Simulation summary

- orthorhombic Cd1 Hg3 S2 Se1 Te1 in Imm2, orthorhombic, Imm2 order with 50% unlike pairs: GAM computed band gap 0.00 eV
- monoclinic Ga1 Na1 P1 in C2/m, monoclinic: HSE06 hybrid DFT computed band gap 1.10 eV
- monoclinic Cd3 S1 Se5 Zn3 in Cm, monoclinic: B3LYP computed band gap 2.15 eV
- monoclinic Cr2 Fe1 Na1 O8 in C2/m, monoclinic: B3PW91 computed band gap 2.85 eV
- monoclinic As1 F1 O1 in P2$_{1}$, monoclinic: rev-vdW-DF2 computed band gap 3.74 eV
- monoclinic Au7 Ga2 In2 in C2/m, monoclinic, -1.5% biaxial strain in the (001) plane: HSE06 hybrid DFT computed band gap 0.00 eV
- MnPdP in P-62m: HSE06 hybrid DFT (remark: not the ground state) computed band gap 0.00 eV
- hexagonal Cd1 Co1 Sc3 in P6$_{3}$/mmc, hexagonal: r2SCAN meta-GGA computed band gap 0.00 eV